Simulation summary

1. gaseous HNCO, name: isocyanic acid: CCSD(T)//ωB97X-D3(BJ) (remark: the ion is at best metastable) adiabatic electron affinity -0.49 eV
2. α-quartz silicon dioxide (P3221), arsenic incorporated on the oxygen sublattice (As_O), charge +1, atom: O with 2 Si at 1.66 to 1.67 Å, 2.6 Å from the defect: r²SCAN ΔSCF (remark: such values missed their lab check; the ground state's spin is unsure) core-level O 1s binding-energy shift (relative to the perfect crystal) 1.06 eV, initial-state part of the O 1s shift (relative to the perfect crystal) 1.79 eV, final-state (screening) part of the O 1s shift (relative to the perfect crystal) -0.73 eV
3. OH-terminated amorphous Al2O3 (7.2 OH nm⁻²), reaction O-H* + MoOCl4 → O-MoOCl3* + HCl at a full inhibitor layer of acetic acid (bound by AcOH + OH* → C2H3O2* + H2O; 5.4 per nm²), 1.11 nm² surface unit cell: r²SCAN+rVV10 (remark: one patch of a glass that a learned potential made; the reference layer relaxed to a lower form; the slab has a lower form) Bader charge of the reacting O atom at the transition state -1.27 e, Bader charge of the reacting H atom at the transition state 0.51 e, Bader charge of the reacting Mo atom at the transition state 2.52 e, Bader charge of the reacting Cl atom at the transition state -0.59 e
4. H-substituted β-Ga2O3 (C2/m, H on O sites, H/(H+O) = 5.56 at.%, 3.2×10²¹ cm⁻³), periodic array of neutral dopants, site beside 3 Ga (1 of them tetrahedral), at the undoped r2SCAN lattice, a competing form, moved to the site beside 3 Ga (2 of them tetrahedral), site symmetry m: r2SCAN (remark: not checked against measurements) energy relative to the preferred form with site symmetry m 0.16 eV, mean nearest-neighbor distance of H 1.931 Å, shortest nearest-neighbor distance of H 1.725 Å, longest nearest-neighbor distance of H 2.342 Å, displacement of H from the lattice site 0.23 Å
5. melt-quenched Al2O3 thin film on Os2Al3-type Ru2Al3(110), layer areal density 51 atoms/nm², average of 2 samples, 155 Å² in-plane cell: r²SCAN + Boltzmann transport (remark: this method missed its lab check on pure metals; a learned potential made the layer) diffuseness 1 - p of electron scattering (share of drift momentum lost, 0 if specular) 0.844, added resistivity times thickness per surface of a thick film (averaged over current directions) 42.98 μΩ cm nm, added resistivity times thickness per surface of a thick film (current along [1-10]) 29.04 μΩ cm nm, added resistivity times thickness per surface of a thick film (current along [001]) 56.90 μΩ cm nm
6. Mo (molybdenum) (Im-3m), substitutional gold impurity (Au_Mo): PBEsol + defect scattering theory residual resistivity in the dilute limit 6.89 μΩ cm per at.%
7. HCOOH(ads) → HCOO(ads) + H(ads) on Rh(111) at a C precoverage of 4.0 nm⁻², 1.01 nm² surface supercell: harmonic transition-state theory on r²SCAN+rVV10//rev-vdW-DF2 (remark: the same calculation in rev-vdW-DF2 missed its lab check on clean surfaces' barriers; the slab's lower magnetic state isn't used) log10 of the forward rate constant in s⁻¹ (200 °C) 7.1, log10 of the forward rate constant in s⁻¹ (300 °C) 8.0, log10 of the forward rate constant in s⁻¹ (400 °C) 8.8, log10 of the backward rate constant in s⁻¹ (300 °C, per site at unit coverages) 5.1
8. zinc-blende indium(III) phosphide, carbon incorporated on the phosphorus sublattice (C_P), defect charge -1, local symmetry Td: HSE06 at r²SCAN's lattice mean distance from C to 4 In neighbours (for the defect's C, 64-site cell, one k-point) 2.229 Å